Computed values

## Na2TlSb4 (Pbam)
r²SCAN+rVV10 results
shear modulus G: 12 GPa
Young's modulus: 30 GPa